Simulation summary

[GGA-PBEsol] α-cristobalite SiO2(101) with 4.9 single silanols per nm², band of the O-H stretch of OH bonded to Hf and Si (one mode per cell) at the reacting site after the step O-H* + Hf(OiPr)4 → O-Hf(OiPr)3* + iPrOH, 1.6 nm² cell (remark: such values missed their lab check in r2SCAN+rVV10; another conformer than in r2SCAN+rVV10; the product may have lower forms): harmonic wavenumber = 3455 cm-1